## bare monoclinic HfO2(001), intact adsorbed ZrCl4, coverage 0.95 per nm²
r²SCAN on r²SCAN+rVV10 geometries results
remark: the surface is metastable, as it has a lower form; partly dissociated, with a bond stretched by over 18%; a bond of the surface opens
shift of the vacuum level by the adsorbate (relative to the adsorbate-free surface): 0.82 eV

## hydroxylated wurtzite ZnO(10-10), with 3.0 terminal OH, 3.0 bridging OH and 3.0 H2O per nm², reacted SiMe3Cl (split into C3H10OSi (with OH from the slab, with no bond to the surface) and Cl (on Zn)), coverage 0.75 per nm²
r²SCAN on r²SCAN+rVV10 geometries results
remark: other products may be lower
shift of the vacuum level by the adsorbate (relative to the adsorbate-free surface): 0.01 eV

## (101)-oriented α-cristobalite SiO₂ with a single-silanol surface concentration of 4.9 × 10¹⁴ cm⁻², intact adsorbed Al(NEt2)3, surface coverage 0.61 nm⁻²
r²SCAN on r²SCAN+rVV10 geometries results
remark: at best metastable, as a reacted form is lower
shift of the vacuum level by the adsorbate (relative to the adsorbate-free surface): -0.45 eV

## β-Si₃N₄(0001) termination carrying 6.0 OH + 6.0 NH per nm², intact adsorbed MoF6, surface coverage 0.67 nm⁻²
r²SCAN on r²SCAN+rVV10 geometries results
remark: the surface is metastable, as it has a lower form; a bond of the surface opens
shift of the vacuum level by the adsorbate (relative to the adsorbate-free surface): 0.45 eV